Computed values

formula, space group, system, method, result
Sc₆TiAlN₈, Fm3̄m, -, GGA-PBEsol, formation energy -1.94 eV/atom
W₂MoSi₆, C222, "(001) face, 19.7 Å slab", GGA-PBE, work function 4.33 eV